DFT results

crystal & case & theory & remark & most stable charge state over the full Ge bandgap [e] \\
\hline
interstitial H near the interface of HfO2 on Ge(001) & 0.5 Å into the Ge from interface 2, the lower (001) face of Ge against HfO2, bonded to 1 O at charge +1, bonded to 1 O at charge -1 & HISS & one site in one model; shallow levels aren't counted; its depth differs with its charge & 1 \\
an O vacancy near the interface of Al2O3 on Ge(001) & 6.0 Å into the amorphous Al2O3 from interface 1, the upper (001) face of Ge against Al2O3, at a site bonded to 3 Al & HISS & one site in one model; shallow levels aren't counted; includes a wider rearrangement of the stack; a lower structure may be missing & 2 \\